{"compound": "copper", "space_group": "Fm-3m", "method": "r2SCAN+rVV10, with independent particles", "193 nm k value of the film": 1.65, "film refractive index at 193 nm": 1.06}